Computed values

Within r2SCAN+D4, a neutral gallium-on-phosphorus antisite defect (site 4 of 7) in Ga<sub>5</sub>Al<sub>2</sub>P<sub>7</sub> (gallium aluminum phosphide) in Cm, #8 (42-atom cell) (remark: doubtful: the moment doesn't fit the electron count, so bands are partly filled on this k-mesh) is found to have a net spin magnetic moment per cell of 1.186 Bohr magnetons and a highest spin magnetic moment among all atomic sites of 0.166 Bohr magnetons.
K<sub>2</sub>AlF<sub>6</sub> (potassium aluminum fluoride) in P-3m1, #164 was studied in PET-MAD-S 1.6 (machine-learned potential), where its VRH shear modulus G equals 16.67 GPa, its Hill-averaged Young's modulus equals 43.36 GPa, its elastic constant C<sub>11</sub> equals 65.40 GPa, its elastic constant C<sub>12</sub> equals 23.09 GPa, its elastic constant C<sub>13</sub> equals 26.11 GPa and its elastic constant C<sub>33</sub> equals 47.38 GPa.